DFT results

Cd2CuBSe4 in I-4, #82, (102)-oriented surface by r2SCAN -> surface formation energy 0.33 J m⁻²
Suzuki-phase MgNa6Br8, (311)-oriented surface by r2SCAN -> surface formation energy 0.29 J m⁻²
Pd6CaSb4 in P-6m2, #187, (11-21)-oriented surface by r2SCAN -> surface formation energy 0.84 J m⁻²
Ce7La4O20 in P-1, #2, (20-1)-oriented surface by r2SCAN -> surface formation energy 0.80 J m⁻²
PbAg2S3 in P21/c, #14, (011)-oriented surface by r2SCAN -> surface formation energy 0.12 J m⁻²
Mg3Hg2Se5 in I-4m2, (001) surface by r2SCAN (remark: may be polar) -> surface formation energy 1.22 J m⁻²
Mg2BaCl6 in P-31m, #162, (11-20)-oriented surface by r2SCAN -> surface formation energy 0.31 J m⁻²
GaInAg2Te4 in I-4, #82, (211)-oriented surface by r2SCAN -> surface formation energy 0.38 J m⁻²